formula; symmetry; theory; elastic constant C44 [GPa]; Poisson's ratio (Hill average); longitudinal speed of sound in a polycrystal [km/s]; transverse speed of sound in a polycrystal [km/s]; elastic Debye temperature [K]
NiRu6Al intermetallic; P4/mmm; MACE-MPA-0 (machine-learned potential); 143.6; 0.319; 6.228; 3.210; 448.1